| Crystal | Space group | Method | Result |
|---|---|---|---|
| C6H9ClN2O6S | P2_1 | r2SCAN+rVV10 | C46 0.3 GPa |
| Li2Sr3In | P-3m1 | DFT (r2SCAN) | reflectance dip wavelength 620 nm; reflectivity at the bottom of the spectral dip 43 % |